{"formula": "Sb2As2Te3", "sg": "Pm, no. 6", "xc": "optB88-vdW", "remark": "doubtful: it includes the strain energy of another functional's geometry", "enthalpy of mixing ΔH_mix from the R-3m end members Sb4Te3 and As4Te3 [meV atom⁻¹]": 2.123}